Calculated properties

When a V_O complex with 2 N replacing 2 neighboring O, near the a-SiO2/a-InGaZnO4 interface (distance from interface 1 into the amorphous InGaZnO4: 6.4 Å) is calculated with r²SCAN (remark: one site in one model; a metastable level in HSE06; the glass itself may hold the carrier; a nearby site is lower; a lower state of another sort isn't counted; the defect moves or rebonds away from this site; includes a wider rearrangement of the stack; the same calculation in HSE06 missed its lab check), the transition level above valence band of amorphous InGaZnO4 (+2/+1) is 0.76 eV and the transition level above valence band of amorphous InGaZnO4 (+1/0) is 0.62 eV.

We ran HSE on O vacancy with added N near the amorphous Al2O3/amorphous InGaZnO4 interface (distance from interface 2 into the amorphous InGaZnO4: 2.5 Å) (remark: one site in one model; the glass itself may hold the carrier; the defect moves or rebonds away from this site; includes a wider rearrangement of the stack; an unsure charge correction; this method missed its lab check) and found that its transition level above valence band of amorphous InGaZnO4 (+4/-1) is 2.11 eV.